Computed values

We ran r2SCAN+rVV10 on a neutral B interstitial in VB3 (space group R-3m) (32-atom cell, V-rich) (remark: doubtful: it includes the strain energy of another functional's geometry) and found that its formation energy is 3.1 eV.